Fe2CoPdNi4 (Pmma), 2 + 2 superlattice by PBEsol → mean distance from Co to its 12 nearest neighbours 2.481 Å
TiSnSe₂S₂ (Cm, monoclinic), 1 + 1 superlattice by r2SCAN+D3(BJ) → density 4.683 g/cm³, mean distance to the nearest neighbour 2.512 Å, lattice constant a 13.56 Å, lattice constant b 3.585 Å, lattice constant c 6.410 Å, β of the conventional cell 117.9 °